Simulation summary

AB-type thermal ALD of CoSi (A = CoCp(CO)2, B = SiH2I2) on mixed Co/Si-terminated CoSi(100), doses: 10 Pa for 2 s then 100 Pa for 10 s, with 5 s purges | a mean-field microkinetic model on optB88-vdW//rev-vdW-DF2 (worse than guessing on published processes) (remark: this model missed its lab check; growth from the precursor alone may be false; the model has no sink for the precursor's carbon, so any that stays limits growth; some by-products' volatility is assumed; no growth of CoSi, with solid C favoured; that may be false, as this functional puts deposition too far uphill) | net areal density of Co atoms added per cycle at 200 °C 0.00 atoms/nm² | net areal density of Si atoms added per cycle at 200 °C 0.00 atoms/nm²
CoSi2 thermal ALD with alternating CoCl2 and SiH2Cl2 pulses, CoCl2 first, on Si-terminated CoSi2(111), doses: 10 Pa for 2 s then 100 Pa for 10 s, with 5 s purges | a mean-field microkinetic model on RPBE//rev-vdW-DF2 (worse than guessing on published processes) (remark: this model missed its lab check; growth from the precursor alone may be false; some by-products' volatility is assumed; saturation is unsure, as dense layers rebuild the surface; no growth of CoSi2; that may be false, as this functional puts deposition too far uphill) | net areal density of Co atoms added per cycle at 200 °C 0.00 atoms/nm² | net areal density of Si atoms added per cycle at 200 °C 0.00 atoms/nm² | net areal density of Co atoms added per cycle at 300 °C 0.042 atoms/nm² | net areal density of Si atoms added per cycle at 300 °C 0.00 atoms/nm²